* (011̄8) Mg₄Sr₃ON₄ surface (space group No. 166): r2SCAN meta-GGA E_surf 0.79 J/m^2
* (112̄0) Pt₂BP₇F₂₄ surface (space group No. 160): r2SCAN+rVV10 E_surf 0.09 J/m^2
* (0001) Re₂₃Zr₄Sc₉ surface (space group No. 157): r2SCAN meta-GGA E_surf 2.58 J/m^2
* (1 1 1) half-Heusler FeTiSb surface: r2SCAN meta-GGA E_surf 1.65 J/m^2
* (123̄8) Ru₄WSc₃ surface (space group No. 166): r2SCAN meta-GGA E_surf 2.58 J/m^2
* Ni8In3GaN2 (space group P21/m), (100) surface, no spin: r2SCAN meta-GGA (remark: perhaps lowered by a distortion) E_surf 1.15 J/m^2
* (1 1 4) Pt₂LaSi surface (space group No. 141): r2SCAN meta-GGA E_surf 1.16 J/m^2
* Ag2ZnSiS4 (space group Pc), (011) surface: r2SCAN meta-GGA E_surf 0.33 J/m^2
* (1 1̄ 0) Sn₂₃Sr₇Sb₂O₃₂ surface (space group No. 1): r2SCAN meta-GGA E_surf 0.36 J/m^2
* (0 0 1) SnCd₁₄Te₁₆ surface (space group No. 111): r2SCAN+rVV10 E_surf 0.46 J/m^2
* (404̄1) In₃KCl₄ surface (space group No. 160): r2SCAN+rVV10 E_surf 0.24 J/m^2
* BaSrTi₂O₆ (BST50) (space group No. 160), (112̄0) face: r2SCAN meta-GGA (remark: may be polar) E_surf 3.60 J/m^2
* (1 1 1) AgSrAsO₄ surface (space group No. 63): r2SCAN meta-GGA (remark: perhaps lowered by a distortion) E_surf 0.61 J/m^2
* (213̄4) Pt₇Ru₈ReVSc₁₅ surface (space group No. 160): DFT (PBEsol) E_surf 2.17 J/m^2
* CrW2N3 (space group Cmcm), (111) surface: r2SCAN meta-GGA E_surf 1.99 J/m^2
* (1 0 4) CdHgCuTe₃ surface (space group No. 12): r2SCAN+rVV10 E_surf 0.27 J/m^2